DFT-r2SCAN predicts that calcite-type gallium borate has a crystallographic density Dx of 4.98 g/cm3, a formation energy with respect to competing phases of -28 meV per atom and a cohesive energy of 5.85 eV/atom.